Task: estimate the B3LYP-D4/C-PCM result for the first intermediate in the aqueous cleavage of the Nb-O bond of NbO(OH)2-ONbO(OH)2 (a cluster model of Nb2O5) by HCl (3 further explicit waters, etchant at 1 mol/L, its parts already together, a path on which the metal first binds the new group; at this point: with the bond whole and a new group other than water on the metal).
Answer: Nb–O distance to the leaving group 1.864 Å, interatomic distance between Nb and Cl in the new bond 2.463 Å and entering group–reaction centre–leaving group bond angle 96 degrees

Task: estimate the B3LYP-D4/C-PCM result for the intermediate state in Nb-O bond cleavage by F⁻(aq) in Nb2O5 modeled as the cluster NbO(OH)2-ONbO(OH)2 (3 further explicit waters, etchant at 1 mol/L, a path on which the metal first binds the new group; at this point: with the bond whole and a new group other than water on the metal).
Answer: Nb–O distance to the leaving group 2.063 Å, interatomic distance between Nb and F in the new bond 1.987 Å and entering group–reaction centre–leaving group bond angle 83 degrees

Task: estimate the ωB97X-D3(BJ) result for gaseous NbOBr3⁺ (doublet, cation of: tribromooxoniobium).
Answer: d(Nb–O) 1.650 Å, distance from the Nb centre to the nearest ligand Br atom 2.365 Å, maximum centre-to-ligand Nb–Br distance 2.483 Å, smallest Br–Nb–Br bond angle 73 degrees, maximum Br-Nb-Br angle 122 degrees and smallest Br–Nb–O bond angle 111 degrees

Q: What does ωB97X-D3(BJ) give for gaseous Nb(O)Me (name: methyloxoniobium)?
A: The d(Nb–O) is 1.680 Å, the d(Nb–C) is 2.166 Å and the C–Nb–O valence angle is 110 degrees.

Q: What does ωB97X-D3(BJ) give for gaseous NbO2F (name: fluorodioxoniobium)?
A: The Nb(center)–O(ligand) distance is 1.702 Å, the d(Nb–F) is 1.909 Å, the F–Nb–O valence angle is 116 degrees and the O-Nb-O bond angle is 108 degrees.

Q: What does B3LYP-D4/C-PCM give for the first transition state for Nb-O bond cleavage by F⁻ in the Nb2O5 cluster model NbO(OH)2-ONbO(OH)2 in water (3 further explicit waters, etchant at 1 mol/L, a path on which the metal first binds the new group; at this point: Nb-F forms)?
A: The Nb–O distance to the leaving group is 1.910 Å, the imaginary-mode frequency νi (magnitude) is 82 1/cm, the forming Nb–F bond distance is 2.936 Å and the angle between the forming bond and the leaving-group bond is 80 degrees.

Q: What does B3LYP-D4/C-PCM give for the second intermediate in the aqueous cleavage of the Nb-O bond of NbO(OH)2-ONbO(OH)2 (a cluster model of Nb2O5) by HCl (3 further explicit waters, etchant at 1 mol/L, its parts already together, a path on which the metal first binds the new group; at this point: with the bond whole and a new group other than water on the metal)?
A: The Nb–O distance to the leaving group is 2.074 Å, the interatomic distance between Nb and Cl in the new bond is 2.453 Å and the entering group–reaction centre–leaving group bond angle is 162 degrees.

Task: estimate the ωB97X-D3(BJ) result for gaseous Nb(OMe) (name: methoxoniobium).
Answer: d(Nb–O) 1.895 Å

Task: estimate the ωB97X-D3(BJ) result for the gas-phase protolysis NbCl5 + HCOOH → Nb(HCOO)Cl4 + HCl.
Answer: Nb-O distance (new bond, first product) 2.17 Å, Mayer bond order of the new Nb-O bond in the first product 1.12, Hirshfeld atomic charge of niobium in product 1 0.78 e, new H–Cl bond length in the second product 1.28 Å and Mayer bond index for the H-Cl bond formed in the second product 0.99

Task: estimate the ωB97X-D3(BJ) result for gaseous Nb(OMe)⁺ (quartet, cation of: methoxoniobium).
Answer: d(Nb–O) 1.769 Å

Q: What does ωB97X-D3(BJ) give for the NbH(CH3O)4···CH3OSiH2SiH3 product complex formed by gas-phase ligand exchange between Nb(CH3O)5 and Si2H6 (S = 0)?
A: The niobium–oxygen distance for the bond that the reaction cleaves is 2.27 Å, the niobium-oxygen bond order from Mayer analysis for the bond that the reaction breaks is 0.24, the silicon–hydrogen distance for the bond that the reaction cleaves is 4.12 Å, the silicon-hydrogen bond order from Mayer analysis for the bond that the reaction breaks is 0.00, the separation of the niobium and hydrogen atoms between which the reaction forms a bond is 1.76 Å and the MBO of the Nb–H bond that forms in the reaction is 0.94.

Q: What does ωB97X-D3(BJ) give for gaseous NbOCl⁺ (doublet, cation of: chlorooxoniobium)?
A: The d(Nb–O) is 1.641 Å, the d(Nb–Cl) is 2.221 Å and the Cl–Nb–O valence angle is 111 degrees.

Q: What does ωB97X-D3(BJ) give for gaseous NbO (name: niobium monoxide)?
A: The d(Nb–O) is 1.673 Å.

Q: What does ωB97X-D3(BJ) give for the reaction of NbI5 with HCOOH to form Nb(HCOO)I4 and HI in the gas phase?
A: The Nb-O distance (new bond, first product) is 2.15 Å, the Mayer bond order of the new Nb-O bond in the first product is 1.11, the Hirshfeld atomic charge of niobium in product 1 is 0.58 e, the new H–I bond length in the second product is 1.61 Å and the Mayer bond index for the H-I bond formed in the second product is 0.99.

Task: estimate the B3LYP-D4/C-PCM result for the third intermediate in the aqueous cleavage of the Nb-O bond of NbO(OH)2-ONbO(OH)2 (a cluster model of Nb2O5) by H2O2 (keeping its O-O bond) (3 further explicit waters, etchant at 1 mol/L, a path on which the metal first binds the new group; at this point: with the bond whole and a new group other than water on the metal).
Answer: Nb–O distance to the leaving group 2.586 Å

Task: estimate the ωB97X-D3(BJ) result for gaseous NbO(NH2)3 (name: triamidooxoniobium) (remark: a structure keeps a stray imaginary mode).
Answer: d(Nb–O) 1.691 Å, Nb(center)–N(ligand) distance 1.989 Å, smallest N–Nb–N bond angle 110 degrees, maximum N-Nb-N angle 111 degrees, smallest N–Nb–O bond angle 108 degrees and maximum bond angle θ(N-Nb-O) 109 degrees

Task: estimate the ωB97X-D3(BJ) result for gaseous NbOBr⁻ (quartet, anion of: bromooxoniobium).
Answer: d(Nb–O) 1.720 Å, d(Nb–Br) 2.600 Å and Br–Nb–O valence angle 132 degrees

Q: What does ωB97X-D3(BJ) give for gaseous NbOF3 (name: trifluorooxoniobium)?
A: The d(Nb–O) is 1.676 Å, the Nb(center)–F(ligand) distance is 1.862 Å, the F-Nb-F bond angle is 111 degrees and the F–Nb–O valence angle is 108 degrees.